Simulation summary

Crystal	Symmetry	Functional	Shear modulus [GPa]	Young's modulus [GPa]
Nb4Ge3	No. 220	PBEsol	81	211
Rb3NdSb2O6	No. 164	r2SCAN	25	62
FeB7As8O32	I-4	r2SCAN+U	38	92
Cs2Ti2O5 (cesium dititanate)	No. 12	r2SCAN	31	79
TiNbWBi	No. 129	r2SCAN	25	67
Ba4InN2	No. 12	r2SCAN+rVV10	6	16
Cu2NiGe	No. 59	r2SCAN	53	144
Ba2CoSbO6	No. 12	r2SCAN+U	52	137